DFT results

r2SCAN with spin–orbit coupling run on Cs2TiPo3O12 (R-3m, #166) finished: spin-orbit-induced spin splitting in the valence band = 0.00 meV, spin-splitting parameter α of the valence band = 0.00 eV Å, SOC-induced conduction-band spin splitting = 0.00 meV, CB spin-splitting coefficient α = 0.00 eV Å
r2SCAN run on Nb2MnFe (Fm-3m, #225) finished: E_form = 0.1 eV atom⁻¹
r2SCAN run on SrIrGaAl3 (Pmma, #51) finished: g(EF) = 0.27 per eV per atom
r2SCAN run on Ba3CuTi2O8 (C2/m, #12) finished: Js = 0.054 T